First-principles data

Calculations on Ag3AsS4 (No. 31) (sheared by +6.75% between the [100] and [010] axes) with HSE06 hybrid DFT yield a conduction-band effective mass of 0.21 m_e. With SevenNet-0 (machine-learned potential), we obtain for BaNa4Y4 (No. 139) a ΔE_f of 0.31 eV atom⁻¹. Calculations on LiO (No. 194) (wurtzite starting geometry) with TM yield a calculated E_g of 0.00 eV. With SCAN, we obtain for PdSiS (Pca21) (remark: doubtful: it includes the strain energy of another functional's geometry) a ΔE_f of -0.62 eV atom⁻¹. Calculations on SrCaSnPbTe4 (No. 10) (uniaxially strained by +1% along [010]) with PET-MAD-S 1.6 (machine-learned potential) yield a cell volume per atom of 34.6 A^3/atom. With r²SCAN+rVV10, we obtain for SnPt2SSe5 (P3m1) (+3% biaxial strain in the (0001) plane, other dimensions held) a calculated E_g of 0.00 eV. With DFT-LDA, we obtain for AgInGa5 (No. 123) an average DOS within approximately ±0.2 eV of the Fermi level of 0.391 states/eV per atom. Calculations on Hf3IrPdIn3 (P-6) (-2% biaxial strain in the (11-20) plane) with GGA-PBEsol (remark: doubtful) yield an energy relative to the unstrained structure of 10.52 meV per atom. Calculations on VCo6Ge (P4/mmm) with TASK (remark: doubtful) yield an average DOS within approximately ±0.2 eV of the Fermi level of 1.087 states/eV per atom, a near-E_F spin polarization of -64.45 % and a largest on-site spin moment of 1.790 μ_B. With vdW-DF3-opt2, we obtain for Zr2CrAg (No. 123) ((001)-plane biaxial strain: -1%) an average DOS within approximately ±0.2 eV of the Fermi level of 1.035 states/eV per atom and an average Fermi velocity of 3.011 10⁵ m/s. With HSE06 hybrid DFT, we obtain for Ti2Cu3 (No. 129) a calculated E_g of 0.00 eV. With HISS, we obtain for FePdS2 (No. 187) (at 4 GPa) (remark: doubtful) a cell volume per atom of 16.6 A^3/atom. Calculations on Fe4Co4PtNi (Amm2) (-1.5% uniaxial strain along [001]) with GGA-PBEsol yield a longest Fe bond length in the first coordination shell of 2.563 Å and a mean lateral strain ε_lat of 0.542 %. Calculations on Pb4SnS3Se2 (No. 139) (uniaxially strained by -1% along [110]) with r2SCAN meta-GGA yield an energy relative to the unstrained structure of 1.229 meV per atom and a stress along the uniaxial loading direction (positive for tension) of -1.405 GPa. Calculations on Al2GaP2As (No. 107) with GGA-PBEsol yield a ΔE_f of -0.22 eV atom⁻¹. Calculations on MoS2 (No. 205) (at 2 GPa) with mBEEF yield an average DOS within approximately ±0.4 eV of the Fermi level of 0.104 states/eV per atom and a largest on-site spin moment of 2.147 μ_B. With SevenNet-0 (machine-learned potential), we obtain for Hf5C4O (No. 166) a cell volume per atom of 12.4 A^3/atom. With mBEEF, we obtain for CsPdBr3 (No. 194) a calculated E_g of 0.00 eV. With HSE06 hybrid DFT, we obtain for Cs2SrZn2S4 (No. 12) a calculated E_g^dir of 3.553 eV. Calculations on Hf3PtS2Se6 (P2/m) with rev-vdW-DF2 yield a ΔE_f of -1.10 eV atom⁻¹. Calculations on Pt2CoNiAl4 (P4mm) with PET-OMat-S (machine-learned potential) yield a bulk modulus B of 174 GPa. With WC, we obtain for CoNi7Si2Ge2 (No. 6) (at 5 GPa) an average DOS within approximately ±0.4 eV of the Fermi level of 0.454 states/eV per atom. With MN12-SX, we obtain for rock-salt GaAs (Fm-3m) a calculated E_g of 0.00 eV. Experimentally, GaAs (sphalerite, F-43m) has a band gap of 1.42 eV (298 K). Calculations on chalcopyrite ZnGeP2 (No. 122) (uniaxially strained by +2% along [110]) with GGA-PBEsol yield an energy relative to the unstrained structure of 3.021 meV per atom and a stress along the uniaxial loading direction (positive for tension) of 2.508 GPa.